Relaxed structures from a DFT study of the aqueous cleavage of the Si-N bond of SiF3-N(SiH3)2 (a cluster model of silicon nitride) by water; no further explicit waters

They can include metastable forms and fragments. Learned potentials proposed many of the starting structures.

The reactants' complex (3 F, 8 H, 1 N, 1 O and 3 Si atoms, singlet), relaxed in B3LYP-D4 in a continuum of water:
16
pbc="F F F"
F 2.2 -1.347 0.052
Si 1.58 0.091 0.343
F 1.664 0.365 1.905
F 2.681 1.069 -0.294
N 0.092 0.428 -0.358
Si -1.452 0.486 0.5
Si 0 0.828 -2.082
O -0.014 -1.896 1.714
H -2.193 1.621 -0.109
H -1.238 0.754 1.935
H -2.249 -0.741 0.288
H 0.025 2.295 -2.287
H 1.153 0.201 -2.766
H -1.275 0.279 -2.598
H -0.463 -2.594 1.213
H -0.51 -1.838 2.544

The products' complex (3 F, 8 H, 1 N, 1 O and 3 Si atoms, singlet), relaxed in B3LYP-D4 in a continuum of water:
16
pbc="F F F"
F -0.935 -1.113 3.839
Si -0.755 -0.25 2.521
F -2.134 -0.296 1.731
F -0.585 1.257 2.998
N 0.775 -0.253 -0.943
Si 1.089 1.481 -0.973
Si -0.62 -0.982 -1.736
O 0.469 -0.799 1.68
H 1.162 2.02 -2.354
H -0.032 2.133 -0.256
H 2.37 1.72 -0.273
H -0.399 -1.149 -3.194
H -1.757 -0.062 -1.505
H -0.886 -2.303 -1.123
H 1.632 -0.796 -1.101
H 0.604 -0.606 0.689

An intermediate (3 F, 8 H, 1 N, 1 O and 3 Si atoms, singlet), relaxed in B3LYP-D4 in a continuum of water:
16
pbc="F F F"
F 0.3 2.339 -0.177
Si -0.739 1.342 0.584
F -0.431 1.125 2.164
F -1.81 2.579 0.888
N 0.582 -0.124 0.242
Si -0.093 -1.773 0.611
Si 1.373 -0.033 -1.395
O -1.81 0.407 -0.241
H -1.054 -1.667 1.722
H -0.709 -2.279 -0.63
H 1.063 -2.613 0.994
H 0.347 0.377 -2.369
H 2.495 0.918 -1.305
H 1.865 -1.395 -1.703
H 1.333 0.047 0.928
H -2.714 0.75 -0.315

An intermediate (3 F, 8 H, 1 N, 1 O and 3 Si atoms, singlet), relaxed in B3LYP-D4 in a continuum of water:
16
pbc="F F F"
F 0.821 -1.265 2.082
Si 1.121 -0.2 0.864
F 1.531 1.012 1.845
F 2.369 -1.006 0.243
N -0.394 -0.224 0.091
Si -1.826 -0.576 1.052
Si -0.61 -0.062 -1.646
O 1.71 1.176 -0.64
H -2.984 0.035 0.358
H -1.688 0.033 2.394
H -2.066 -2.032 1.19
H 0.508 -0.691 -2.381
H -1.859 -0.798 -1.969
H -0.782 1.344 -2.077
H 2.639 1.14 -0.924
H 1.508 2.114 -0.481
